Computed values

Q: What does r²SCAN+rVV10 give for the NiS(10-11) [R3m]/SnS2(0001) [P-3m1] interface (remark: this method failed a lab check: work of separation)?
A: The work of separation is 0.26 J m⁻².

Task: estimate the dielectric-dependent PBE0 result for a-Ti0.8Si0.2O1.71N0.19/4H-SiC (remark: a learned potential made the glass).
Answer: calculated gate dielectric bandgap 4.662 eV

Q: What does r²SCAN give for the Os–Ga2AsSb(001) interface?
A: The γ_int is 1.68 J m⁻².

Q: What does r²SCAN+rVV10 give for the Pb(111)/RuSi(110) interface?
A: The work of separation is 1.35 J m⁻², the work of adhesion (limited to the metal's work of cohesion) is 0.93 J m⁻², the Young contact angle θ_Y is 0 degrees and the interfacial distance is 2.72 Å.

Q: What does HSE06 with spin–orbit coupling give for the In0.0625Al0.5625Ga0.375Sb–CdSTe (25% Te) heterointerface, strained to Zn0.9375Mg0.0625Te (110)?
A: The VBO (In0.0625Al0.5625Ga0.375Sb relative to CdS0.75Te0.25) is 1.300 eV, the calculated bandgap of In0.0625Al0.5625Ga0.375Sb is 1.158 eV and the calculated bandgap of CdS0.75Te0.25 is 1.351 eV.

Task: estimate the r²SCAN result for the crystalline Hf3WC4/a-Al2O3 interface, with 2 interfacial O atoms per nm² (remark: a learned potential made the glass; this method failed its lab check).
Answer: EWF 4.859 eV

Q: What does r²SCAN give for Ge substituting for Ga at the Pt(311)/GaN(10-10) interface (2.02×10¹⁴ cm⁻²) (remark: a lone dopant may differ; an idealized interface; this method failed its lab check on Si and Ge)?
A: The electron barrier change due to interface doping, Φ_Bn(doped) − Φ_Bn(clean) is -0.36 eV.

Task: estimate the r²SCAN+rVV10 with HSE06 band edges result for Cu3Au(111) on BaO-ended BaSnO3(001) (cubic perovskite structure).
Answer: Schottky barrier to the conduction band 0.12 eV